- NbVAl2 (P4/mmm): DFT (PBEsol) mean density of states in a window of roughly ±0.4 eV centred on E_F 0.678 states/eV per atom
- Ca2Ga3Al(010) (Cm, No. 8), 4.5 Å film: HSEsol electron work function 3.8 eV
- Ba2AuN (R-3m): WC (remark: doubtful: it includes the strain energy of another functional's geometry) enthalpy of formation -0.7 eV per atom
- Hf4N3 (R3m, No. 160): optB88-vdW mean density of states in a window of roughly ±0.4 eV centred on E_F 0.428 states/eV per atom
- Cs3RbCd2Pb2 (Pm, No. 6), Sn replacing Pb (site 2 of 2), 1 in 8: HSE06 hybrid DFT lattice constant a 7.390 Å, cell length b 7.064 Å, lattice parameter c 7.644 Å, mean distance between the dopant and its 2 nearest neighbours 2.797 Å, volume change per atom -0.344 %
- europium(II) molybdate (C2/c, No. 15): HSE06 hybrid DFT computed max. energy gap near E_F 1.551 eV, computed energy gap between occupied and unoccupied states 1.551 eV, maximum spin magnetic moment on a single atom 6.866 μB
- CoNi5 (P2/m, No. 10): PBEsol+SOC mean density of states in a window of roughly ±0.2 eV centred on E_F 1.383 states/eV per atom, maximum spin magnetic moment on a single atom 1.687 μB, maximum on-site orbital magnetic moment (absolute value) 0.071 μB
- Rh2Co5 (R-3m), (11-20) surface, 3.8 Å film: DFT (PBEsol) electron work function 4.5 eV
- Ba4SrSn3O12 (Im-3m, No. 229): MS1 mean density of states in a window of roughly ±0.4 eV centred on E_F 0.781 states/eV per atom
- Ti5MoN6 (I4/mmm, No. 139): MACE-MPA-0 (machine-learned potential) enthalpy of formation -0.8 eV per atom
- HfVO4(100) (C2/m, No. 12), 12.1 Å film: DFT (PBEsol) ionisation energy 4.5 eV
- YNi4As2(001) (P42/mnm, No. 136), 7.5 Å film: r2SCAN meta-GGA mean density of states in a window of roughly ±0.2 eV centred on E_F 0.918 states/eV per atom